First-principles data

Task: estimate the PBE0 result for substitutional Si on the Hf site neighboring substitutional Ti on the Hf site in monoclinic HfO₂ [P2₁/c] (remark: some electrons of Si_Hf–Ti_Hf(-3) may be the host's own; Si_Hf–Ti_Hf(-4) may not be converged).
Answer: ε(3−/4−) − E_v 5.97 eV